Calculated properties

| Crystal | Symmetry | Case | Method | Remark | Result | lab value |
|---|---|---|---|---|---|---|
| reaction Rh(Me-amd)(CO)* → Rh(CO)* + Me-amd* on Si-terminated MnP-type RhSi(011) (axes b < a < c) | - | Me-amd: N,N'-dimethylacetamidinate | r²SCAN+rVV10//rev-vdW-DF2 | this method puts whole depositions too far uphill | reaction energy (each species adsorbed separately) 0.03 eV | - |
| glassy InGaZnO$_{4}$ | - | O atom (bonded to 1 In, 1 Ga and 2 Zn; to 1 In, 1 Ga and 1 Zn without the defect; 2.80 Å from the defect) at interstitial H (charge -1; as a hydroxyl; nearest metals Ga at 2.4 Å, Ga at 2.6 Å, Zn at 2.9 Å, In at 2.9 Å and Zn at 3.0 Å) | LAK on r²SCAN geometries | such values missed their lab check; a learned potential made the glass; it may ionize in a larger cell; metals trap two of the electrons, and in HSE06 such forms are almost never as stable as charge +1; includes a lasting rearrangement of the glass | quadrupole coupling C_Q of ¹⁷O 2.52 MHz | - |
| Cu_3 cluster on bare TaN(100) with a distorted cubic structure of the substrate | - | unreacted with the surface | r²SCAN+rVV10 | this method missed its lab check; the slab's magnetism may be an artefact; a soft, vacancy-free slab, unlike the real crystal | energy of the heaped or upright form less the flat-lying form 0.52 eV | - |
| antipolar o-HfO$_{2}$ (Pbca) doped with 12.5 cat.% La and with F on 6.25% of the anion sites | - | zero pressure, one Hf$_{28}$La$_{4}$O$_{60}$F$_{4}$ SQS | DFT (r2SCAN) | not checked against measurements | energy relative to the polar Pca21 phase -5.1 meV per formula unit | - |
| antipolar o-HfO$_{2}$ (Pbca) with Si substituted at 6.25% of the cation sites | - | in-plane lattice fixed to the polar phase's (001) plane at +3% biaxial strain, most stable orientation of this phase, one Hf$_{30}$Si$_{2}$O$_{64}$ special quasirandom structure | DFT (PBEsol) | not checked against measurements | shortest edge of the pseudocubic cell 4.866 Å; middle edge of the pseudocubic cell 5.137 Å; longest edge of the pseudocubic cell 5.423 Å | - |
| reaction Ti(CH3CH(CH2)CH3)(N(CH3)2)2Cl* → Ti(CH3C(CH2)CH3)(N(CH3)2)2Cl* + H* on Al-terminated Al3Ti(110) | - | - | RPBE//rev-vdW-DF2 | further bonds break past the saddle | activation barrier from the adsorbed reactant 1.11 eV | - |
| gaseous BH2(NH3) | - | name: amminedihydridoboron | ωB97X-D3(BJ) | - | zero-point energy 1.598 eV; lowest harmonic wavenumber 228 cm-1; highest harmonic wavenumber 3600 cm-1 | - |
| BaRh2Si2 | P21/c | r2SCAN structure, axes b < c < a | r²SCAN+SOC + Boltzmann transport with a constant mean free path | the same calculation in r2SCAN missed its lab check; the mean Hall coefficient's sign depends on the scattering that is assumed; so anisotropic that a polycrystal's value can lie far from the mean | ordinary weak-field Hall coefficient at 295 K (negative if electron-like) (averaged over directions) 1.45 ×10⁻¹⁰ m³/C | - |
| N-Si2Al dangling bond near the polar Al$_{0.25}$Ga$_{0.75}$N/Si$_{3}$N$_{4}$ interfaces | - | 1.2 Å into the amorphous Si3N4 from interface 1, the metal face, (0001), of Al0.25Ga0.75N against Si3N4, total charge +1, reaction: N-H + H on an anion → bare N + H2 | HISS | one path at one site in one model; an end point may not be fully relaxed; the end is hardly a minimum; more than one step, with one saddle converged; a lower spin state wasn't relaxed; not checked against measurements | reverse barrier 0.06 eV | - |
| gas-phase dissociative ionization e⁻ + BMe2(NEtMe) → BMe2 + NEtMe⁺ (rearranged) + 2 e⁻ | - | - | r²SCAN-D4//ωB97X-D3(BJ) | not checked against measurements | thermochemical threshold energy at 0 K 10.21 eV | - |
| reaction Co(cyclo[CCHCHCHCH])(Cp)* → Co(Cp)* + cyclo[CCHCHCHCH]* on Co/Si-terminated CoSi(100) | - | - | harmonic transition-state theory on optB88-vdW//rev-vdW-DF2 | the same calculation in rev-vdW-DF2 missed its lab check on barriers | log10 of the forward rate constant in s⁻¹ (200 °C) 5.5; log10 of the forward rate constant in s⁻¹ (300 °C) 6.9; log10 of the forward rate constant in s⁻¹ (400 °C) 7.9; log10 of the backward rate constant in s⁻¹ (300 °C, per site at unit coverages) 2.8 | - |
| polar o-Hf$_{0.5}$Zr$_{0.5}$O$_{2}$ with 6.25% of the cations replaced by Al and 1.56% of the O sites left vacant as compensation | - | (111) layer biaxially strained by +2%, one Hf$_{15}$Zr$_{15}$Al$_{2}$O$_{63}$ quasirandom cell, no configurational averaging | DFT (r2SCAN) | not checked against measurements | theoretical band gap (counting any defect levels) 4.01 eV | - |
| GaN (wurtzite, P6_3mc) | - | (0001) film with ε$_{xx}$ = ε$_{yy}$ = +1% in the film plane, all dipoles reversed together via the layered hexagonal structure | r²SCAN+rVV10 | - | volume per cation site (at the transition state) 22.06 Å³; c/a ratio (at the transition state) 1.542; theoretical band gap (at the transition state) 2.26 eV | - |
| a-HfO$_{2}$ (6.7 OH/nm²) | - | reaction O-H* + HfCp(NMe2)3 → O-Hf(C5H5)(NMe2)2* + HNMe2 (HfCp(NMe2)3 = (cyclopentadienyl)tris(dimethylamido)hafnium) at a full inhibitor layer of ethanethiol (bound by EtSH + OH* → C2H5S* + H2O; 3.3 per nm²), less one molecule per cell,, 1.19 nm² surface unit cell, gas-phase pressure of 10 Pa | transition-state theory on rev-vdW-DF2//r²SCAN+rVV10 | not checked against measurements; a lower path may exist; one patch of a glass that a learned potential made; with estimated vibrations | log10 of the rate constant of the reaction from the adsorbed state in s⁻¹ (250 °C) -5.7 | - |
| aqueous-phase [Au(C$_{6}$H$_{5}$N$_{3}$)(H$_{2}$O)]+ | - | linear, singlet, ligand bound by 1 ring N, protonated at ring N; ligand, in any protonation state: benzotriazole | B3LYP-D4/C-PCM with no outer waters | - | O-H bond length of the most positive H 0.975 Å; zero-point energy 352.1 kJ/mol; coordination number of Au 2 | - |
| w-GaN:La with La at 33.3% of cation sites | - | zero pressure, one Ga$_{32}$La$_{16}$N$_{48}$ SQS | DFT (PBEsol) | the same calculation in HSE06 missed its lab check | theoretical band gap (counting any defect levels) 1.12 eV | - |
| diamond cubic Si | Fd$\bar{3}$m, no. 227 | Zr$_\text{Si}$ | DFT (r2SCAN) | - | distance from the Zr atom to its nearest neighbour, Si (charge +2) 2.60 Å; displacement of the Zr atom from the lattice site (charge +2) 0.95 Å; distance from the Zr atom to its nearest neighbour, Si (charge +1) 2.57 Å; displacement of the Zr atom from the lattice site (charge +1) 0.89 Å; distance from the Zr atom to its nearest neighbour, Si (charge 0) 2.52 Å; displacement of the Zr atom from the lattice site (charge 0) 0.95 Å | - |
| hydroxylated m-ZrO$_{2}$($\bar{1}$11) with 4.5 bridging OH/nm² | - | reaction O-[C3H9Si]* + MoCl5 → O-MoCl4* + [C3H9Si]Cl at a full inhibitor layer of (dimethylamino)trimethylsilane (bound by SiMe3(NMe2) + H* → SiC3H9* + C2H7N; 3.0 per nm²), 1.33 nm² surface unit cell, gas-phase pressure of 10 Pa | transition-state theory on r²SCAN+rVV10 | not checked against measurements; a higher saddle may lie on the way; a surface atom is drawn up, over an unknown barrier; an unconfirmed saddle; other bonds change too; with estimated vibrations | log10 of the net rate per site in s⁻¹, ignoring competing reactions (250 °C) -3.6; log10 of the net rate per site in s⁻¹, ignoring competing reactions (400 °C) -2.9; log10 of the net rate per site in s⁻¹, ignoring competing reactions (550 °C) -2.5 | - |
| c-BAs | - | - | HSE06 (as a correction to r²SCAN forces) | - | lattice constant a 4.768 Å | a = 4.777 Å |
| the gas-phase dissociative electron attachment e⁻ + Mn(MeCp)(CO)3 → Mn(MeCp)(CO)2⁻ + CO | - | - | PBE0-D3(BJ)//ωB97X-D3(BJ) | not checked against measurements; the double hybrid and the other functionals disagree | thermochemical threshold energy at 0 K 0.76 eV | - |
| VCp2 adsorbed on α-cristobalite SiO2(101) with 4.9 single silanols per nm² | - | intact molecule, surface coverage 0.61 nm^-2 | HSE06-D3//r²SCAN+rVV10 | the same calculation in r2SCAN+rVV10 missed its lab check | adsorption energy (negative if bound) -0.76 eV | - |
| polar o-Hf$_{0.5}$Zr$_{0.5}$O$_{2}$ with 6.25% of the cations replaced by Y and 1.56% of the O sites left vacant as compensation | - | (111) epitaxial film, biaxial strain of +2%, alloy modelled by one Hf$_{15}$Zr$_{15}$Y$_{2}$O$_{63}$ SQS, spatially uniform switching by oxygen transit through the metal planes, via Pbcm | r²SCAN+rVV10 | - | mean travel of the anions relative to the cations 0.760 Å; effective charge of an anion over its travel -2.02 e | - |
| the gas-phase addition WO2Cl2 + SiH4 → W(SiH3O)(OH)Cl2 | - | - | transition-state theory with Eckart tunneling on ωB97M-V//ωB97X-D3(BJ) | not checked against measurements; needs a change of spin, so may be far slower; may be far slower at low pressure; a path in another spin may be far faster; strong spin-orbit coupling is left out | log10 of the reaction probability per collision (100 °C, singlet path, high-pressure limit) -34.4; log10 of the reaction probability per collision (200 °C, singlet path, high-pressure limit) -28.1; log10 of the reaction probability per collision (300 °C, singlet path, high-pressure limit) -24.0; log10 of the reaction probability per collision (400 °C, singlet path, high-pressure limit) -21.1 | - |
| amorphous Al2O3 with 7.2 OH per nm² | - | reaction [C8H17S]* + MoCl5 → Cl* + [C8H17S]MoCl4 at a full inhibitor layer of 1-octanethiol (bound by OctSH + OH* → C8H17S* + H2O; 4.5 per nm²), 1.11 nm² cell | HSE06-D3(BJ)//r²SCAN+rVV10 | not checked against measurements; from a constrained structure, not a true saddle; one patch of a glass that a learned potential made; the slab has a lower form; the top may be a constrained point on the way into the layer | transition-state energy (relative to the separated reactants) -0.04 eV | - |
| CF2 adsorbed on bare CoSi2(111), ending in a Si-Co-Si trilayer | - | coverage 0.91 per nm², intact | rev-vdW-DF2 | not checked against measurements; at best metastable, as a reacted form is lower in r2SCAN+rVV10 | adsorption energy (negative if bound) -2.30 eV | - |
| bare Rh(111) | - | O atom (in C10H10Co2O4; bonded to C, and to Rh of the surface) of reacted dicobalt hexacarbonyl tert-butylacetylene (split into C10H10Co2O4 (on Rh) and 2 × CO (on Rh)), coverage 1.01 per nm² | r²SCAN on r²SCAN+rVV10 geometries | other products may be lower | Bader charge of O (ground state) -1.10 e; Bader charge of O (with the core hole, counting its charge) -0.74 e; adsorbate's gain of Bader electrons with the core hole (which overstates the charge transfer) 0.89 | - |
| an adlayer of N(CH3)3 on Al/Co-terminated CoAl(110) | - | 0.91 nm² cell | RPBE//rev-vdW-DF2 | not checked against measurements | mean adsorption energy per adsorbate (negative if bound) (1.1 per nm²) -0.07 eV; mean adsorption energy per adsorbate (negative if bound) (2.2 per nm²) 0.23 eV | - |
| Mo(N(CH$_{3}$)$_{2}$)4* → Mo(CH$_{3}$NCH$_{2}$)(N(CH$_{3}$)$_{2}$)3* + H* on Si-precovered Mo(110) (14.3 Si/nm²) | - | simulation cell of 1.75 nm² in the surface plane | r²SCAN+rVV10//rev-vdW-DF2 | the same calculation in rev-vdW-DF2 missed its lab check on clean surfaces' barriers | energy of the transition state relative to the gas-phase reactant -0.79 eV | - |
| Ru(0001) (clean surface) | - | C atom (in C2H6N; bonded to 3 H and N; one of 2 alike) of reacted W(NtBu)2(NMe2)2 (split into C10H24N3W (on Ru) and C2H6N (on Ru)), surface coverage 0.63 nm⁻² | PBEsol ΔSCF on r²SCAN+rVV10 geometries | its lab check passed, but had no case like this; other products may be lower | core-level C 1s binding energy (from the Fermi level, calibrated to one measured line) 284.98 eV | - |
| aqueous-phase [In(C$_{5}$H$_{7}$O$_{2}$)(OH)(H$_{2}$O)$_{3}$]+ | - | octahedral, singlet, ligand bound by 2 carbonyl O; ligand, in any protonation state: acetylacetonate | ωB97M-V/SMD//B3LYP-D4 with 12 explicit outer waters | - | total intrinsic atomic orbital charge on the outer waters 0.22 e | - |
| clean TiN(100) | - | reaction Mo(NtBu)2(NMe2)2 → Mo(NtBu)2(NMe2)* + NMe2* (Mo(NtBu)2(NMe2)2 = bis(tert-butylimido)bis(dimethylamido)molybdenum) at a full inhibitor layer of trimethoxy(propyl)silane (bound by Si(nPr)(OMe)3 → SiC5H13O2* + CH3O*; 1.7 per nm²), lateral cell area: 1.78 nm² | optB88-vdW//r²SCAN+rVV10 | not checked against measurements; a product has no bond to the surface, and might desorb | reaction energy (from the separated reactants to the adsorbed products) -0.01 eV | - |
| zinc blende Si$_{0.5}$Ge$_{0.5}$ | - | S$_\text{Si}$, chemically ordered alloy, total spin moment of 1 μ_B in the +1 charge state and 0 μ_B in the 0 charge state | DFT (r2SCAN) | such energies were too low in their lab check | vertical emission energy if radiative (electron capture at charge +1) 0.25 eV; vertical photoionization energy (electron release from charge 0) 0.29 eV; vertical emission energy if radiative (hole capture at charge 0) 0.48 eV; vertical photoionization energy (hole release from charge +1) 0.53 eV | - |